Simulation summary

According to HSE, a zirconium–silicon defect pair (ZrHf–SiHf) in orthorhombic HfO₂ in Pca2₁, #29 (charge +1, spin 1/2, about C1 symmetry, nucleus: O with 1 Zr at 2.00 Å and 2 Hf at 2.13 to 2.22 Å, 2.84 Å from the atom with the most spin) (remark: the electron may be partly the host's own) has an a_iso(¹⁷O) of -4.93 MHz, an A_dip(¹⁷O) (A∥ = A_iso + 2A_dip) of -4.30 MHz, a ¹⁷O nuclear quadrupole coupling e²Qq/h of 1.68 MHz, a η_EFG of 0.48, a Voronoi spin population of the atom of 0.023 electrons and a l = 0 projected spin population in the atom's PAW sphere of 0.001 electrons. At the PBEsol on HSE06 geometries level, a zinc–yttrium defect pair (ZnAl–YAl) in α-Al₂O₃ (charge +1, spin 1, about C1 symmetry, nucleus: O with 2 Al at 1.89 to 1.91 Å, 1 Zn at 2.05 Å and 1 Y at 2.12 Å, 2.61 Å from the atom with the most spin) shows an a_iso(¹⁷O) of -24.9 MHz, an A_dip(¹⁷O) (A∥ = A_iso + 2A_dip) of -17.2 MHz and a Voronoi spin population of the atom of 0.263 electrons. According to DD-PBE0 on HSE06 geometries, a hydrogen–silicon defect pair (Hᵢ–Si_Zr) in monoclinic ZrO₂ in P2₁/c, #14 (charge 0, spin 1/2, about C1 symmetry, nucleus: O with 3 Zr at 2.10 to 2.20 Å, 2.63 Å from the atom with the most spin) (remark: this charge is never the stable one) has an a_iso(¹⁷O) of -20.8 MHz, an A_dip(¹⁷O) (A∥ = A_iso + 2A_dip) of -4.20 MHz, a ¹⁷O nuclear quadrupole coupling e²Qq/h of 0.90 MHz and a Voronoi spin population of the atom of 0.035 electrons. According to DD-PBE0 on HSE06 geometries, a magnesium–carbon defect pair (MgHf–CO) in ordered Hf₀.₅Zr₀.₅O₂ in Pc, #7 (polar orthorhombic phase, Hf and Zr in alternate (001) planes, charge +1, spin 1/2, on the O site with 2 Hf and 1 Zr at a mean 2.11 Å, about C1 symmetry, nucleus: O with 2 Zr at 2.10 to 2.30 Å and 2 Hf at 2.13 to 2.20 Å, 2.61 Å from the atom with the most spin) (remark: this charge is never the stable one) has an a_iso(¹⁷O) of -11.8 MHz, an A_dip(¹⁷O) (A∥ = A_iso + 2A_dip) of -3.50 MHz, a ¹⁷O nuclear quadrupole coupling e²Qq/h of -1.19 MHz and a Voronoi spin population of the atom of 0.026 electrons. According to HSE, La on Hf's site next to Y on Hf's site in HfSiO4 in I41/amd (charge 0, spin 1, about C1 symmetry, nucleus: O with 1 Si at 1.60 Å, 1 Y at 2.29 Å and 1 La at 2.38 Å, 5.39 Å from the atom with the most spin) (remark: the defect's images may have set the spin's place) has an a_iso(¹⁷O) of -9.58 MHz, an A_dip(¹⁷O) (A∥ = A_iso + 2A_dip) of -30.3 MHz, a ¹⁷O nuclear quadrupole coupling e²Qq/h of -6.51 MHz, a η_EFG of 0.77, a Voronoi spin population of the atom of 0.364 electrons and a l = 0 projected spin population in the atom's PAW sphere of 0.005 electrons. According to HSE, B on Mg's site next to F on O's site in MgO in Fm-3m (charge -1, spin 1/2, about Cs symmetry, nucleus: O with 1 B at 1.41 Å and 5 Mg at 2.01 to 2.42 Å, 1.41 Å from the atom with the most spin) has an a_iso(¹⁷O) of -13.3 MHz, an A_dip(¹⁷O) (A∥ = A_iso + 2A_dip) of -15.1 MHz, a ¹⁷O nuclear quadrupole coupling e²Qq/h of 3.24 MHz, a η_EFG of 0.23, a Voronoi spin population of the atom of 0.085 electrons and a l = 0 projected spin population in the atom's PAW sphere of 0.002 electrons. At the DD-PBE0 on HSE06 geometries level, a vacancy–yttrium defect pair (VO–YGe) in α-quartz GeO₂ (charge 0, spin 1/2, about C1 symmetry, nucleus: O with 2 Ge at 1.79 to 1.82 Å and 1 Y at 2.62 Å, part of the defect, 1.82 Å from the atom with the most spin) (remark: this charge is never the stable one) shows an a_iso(¹⁷O) of -59.1 MHz, an A_dip(¹⁷O) (A∥ = A_iso + 2A_dip) of -21.2 MHz, a ¹⁷O nuclear quadrupole coupling e²Qq/h of 6.92 MHz and a Voronoi spin population of the atom of 0.124 electrons. At the DD-PBE0 on HSE06 geometries level, a hafnium–calcium defect pair (HfY–CaY) in C-type Y₂O₃ (charge +1, spin 1/2, on the Y site with 6 O at a mean 2.28 Å and the Y site with 6 O at a mean 2.28 Å, about C1 symmetry, nucleus: O with 4 Y at 2.22 to 2.37 Å, 2.99 Å from the atom with the most spin) shows an a_iso(¹⁷O) of -6.78 MHz, an A_dip(¹⁷O) (A∥ = A_iso + 2A_dip) of -6.68 MHz, a ¹⁷O nuclear quadrupole coupling e²Qq/h of 1.02 MHz and a Voronoi spin population of the atom of 0.037 electrons.